Computed values

GGA-PBEsol gives Br on the Se site (next to 1 Ag and 3 Pt) in Pt2AgSe4 (platinum silver selenide) (space group #10) (1 out of 16) an energy of substitution of 0.74 eV. HSE12s+SOC predicts that the (001) surface of LaRhSi (lanthanum rhodium silicide) (space group #198) (d_slab = 9.5 Å) (remark: doubtful: it includes the strain energy of another functional's geometry) has a specific surface energy of 1.46 J m⁻². DFT-LDA predicts that intermetallic Hf2IrCo2 (space group #127) has a density of states within about 0.2 eV of the Fermi energy of 0.831 states/eV per atom. SevenNet-l3i5 (machine-learned potential) predicts that Cd substituting for Ag (13-fold site) in Ag2Cu3 (space group P4/nmm) (1 in 16) has an energy of substitution of -0.19 eV. MS2 predicts that the (010) surface of Ga2AlPAs2 (space group #44) (d_slab = 5.9 Å) has a CBM depth below vacuum of 5.04 eV. r2SCAN0 predicts that a neutral missing S atom (site 1 of 8) in Ti2SnPtS8 (titanium tin platinum sulfide) (space group #156) (36-atom simulation cell) (remark: doubtful: the k-mesh, or the interpolation on it, may be too coarse) has a total magnetization of the cell of 0.500 μ_B and a largest single-site spin moment (m_max) of 0.141 μ_B. GGA-PBEsol predicts that Al3GaN3P (space group #6) (remark: doubtful: the gap is so narrow that the bands may be inverted) has a harmonic average of the effective mass of holes over crystal directions of 0.392 m_e. SCAN predicts that the (100) surface of Pb2SnS3 (lead tin sulfide) (space group #44) (d_slab = 8.3 Å) (remark: doubtful: it includes the strain energy of another functional's geometry) has a specific surface energy of 0.27 J m⁻².